Calculated properties

Si-Cl bond cleavage in SiH(SiH₃)₂-Cl (cluster model of halogen-etched Si) by aqueous HF₂⁻ (extra explicit waters: 3, etchant: 1 M, mechanism: associative) was studied in PBE0-D3(BJ)/SMD//B3LYP-D4 (remark: this method missed its lab check; the change with temperature is unreliable; rough, as its top isn't a saddle), where its log10 of the pseudo-first-order Eyring rate constant per bond in s⁻¹ at 80 °C and 1 mol/L etchant equals 5.5.
Within r2SCAN+rVV10, lone gold atom on a free-standing one-layer h-BN membrane with a 21.8° pentagon/heptagon tilt grain boundary of the N-N bonded type (adsorbed from above) (remark: this method missed its lab check) is found to have a vertical displacement from the sheet midplane, upward positive of 2.42 Å.
Within r2SCAN+rVV10, Si-doped m-Hf₀.₅Zr₀.₅O₂ (P21/c), 6.25 cat% Si (coherent with the (111) plane of the polar phase at +2% biaxial strain, in its own most stable orientation, one SQS supercell (Hf₁₅Zr₁₅Si₂O₆₄)) is found to have an average QTAIM atomic charge of Si of 3.28 e, an average QTAIM atomic charge of Hf of 2.72 e, an average QTAIM atomic charge of Zr of 2.68 e and an average QTAIM atomic charge of O of -1.37 e.
The reaction Zn(CH3)2(g) → ZnCH3* + CH3* (dissociative adsorption; ZnCH3 goes to the P atom and CH3 to the In atom) at two top atoms that surface each other across a trough (bare In and bare P) on clean InP(110) (1.47 nm² cell) was studied in r2SCAN+rVV10 (remark: this method missed its lab check on barriers), where its activation energy from the adsorbed state equals 0.22 eV, its TS energy vs. separated reactants equals -0.77 eV, its backward reaction barrier equals 0.14 eV and its ΔE‡_overall, largest rise from any state to a subsequent one equals 0.22 eV.
Within transition-state theory on HSE06-D3(BJ)//r2SCAN+rVV10, RuO4 adsorbed on a full inhibitor layer of HCOOH (bound by HCOOH + OH* → CHO2* + H2O; 1.4 per nm²), less one molecule per cell, on methylated a-SiO₂ representing SiOCH, with surface densities of 2.8 nm⁻² for Si-CH₃ and 1.4 nm⁻² for OH (1.45 nm² supercell, gas pressure 10 Pa) (remark: not checked against measurements; one patch of a glass that a learned potential made; the slab may have a lower form; with estimated vibrations) is found to have a lg θeq for molecular adsorption at 250 °C, with no reactions considered of -6.1.
the gas-phase dissociation SnMe(OMe)3⁻ → SnMe(OMe)2⁻ + OCH3 was studied in ωB97M-V//ωB97X-D3(BJ) (remark: not checked against measurements), where its 0 K dissociation energy equals 1.39 eV.
Sb_Mg in periclase (MgO) (charge +3, defect conc. 1E20 cm-3, w/o free-carrier scattering) was studied in HSE06 (partly with r2SCAN force constants) + T-matrix and Boltzmann transport (remark: the same calculation in r2SCAN missed its lab check on dopants that give free carriers; the defect's scattering is probably a little low), where its phonon thermal conductivity at room temperature with mean free paths limited to 20 nm by boundary scattering equals 15.1 W/m-K, its phonon thermal conductivity at room temperature with mean free paths limited to 100 nm by boundary scattering equals 22.3 W/m-K and its phonon thermal conductivity at room temperature with mean free paths limited to 1000 nm by boundary scattering equals 29.2 W/m-K.
Within r2SCAN+rVV10, SF6 adsorbed on W(110), with half a layer of O in threefold hollows (2×1) (coverage 0.88 per nm², intact) (remark: at best metastable, as a reacted form is lower in r2SCAN+rVV10) is found to have a net atoms-in-molecules (Bader) charge on the adsorbate of -0.04 e and a work function change upon adsorption of -0.14 eV.
An O atom (bonded to 2 In, 1 Ga and 1 Zn; 3.14 Å from the defect) at an O vacancy holding two H (charge +2; as one H on metal and a hydroxyl; the missing O was bonded to 2 In and 1 Zn; nearest metals In at 2.0 Å, In at 2.3 Å, Zn at 2.7 Å, Ga at 3.4 Å and Ga at 3.6 Å) in a-InGaZnO₄ was studied in HSE06 on r2SCAN geometries (remark: such values missed their lab check; a learned potential made the glass; the structure isn't a minimum in HSE06), where its ¹⁷O quadrupole coupling constant (C_Q) equals -2.65 MHz.
Within rev-vdW-DF2, the reaction Ir(EtCp)(cod)* + H* → Ir(cod)* + EtCpH* on Al/Ir-terminated IrAl(110) (EtCpH: 1-ethylcyclopentadiene, cod: 1,5-cyclooctadiene) (remark: this method missed its lab check; the path may rise further; a lower path, on which other bonds change too, may exist; only an estimate, as no saddle converged) is found to have a ΔE‡ from the separately adsorbed reactants of 1.74 eV.
the aqueous cleavage of the Ga-As bond of GaCl2(H2O)-AsH2 (a cluster model of GaAs) by HF (3 further explicit waters, etchant at 1 mol/L, a path on which the metal first binds the new group) was studied in ωB97M-V/SMD//B3LYP-D4 (remark: this method missed its lab check; the metal has fewer neighbors than in many solids, so may react far more easily than its film; the metal may hold too few waters; ωB97M-V's barriers on metals are below measured ones), where its free energy of activation ΔG_act (25 °C, max. rise from reactants or any prior minimum) equals 50.1 kJ mol⁻¹ and its log10 of the pseudo-first-order Eyring rate constant per bond in s⁻¹ at 25 °C and 1 mol/L etchant equals 4.0.
Within PBEsol, the asymmetric 48.9° grain boundary (1 -4 0)/(-10 -2 7) (Σ51) in CsCl-type RuAl (remark: not checked against measurements) is found to have an excess energy of the grain boundary per unit area of 1.81 J m-2.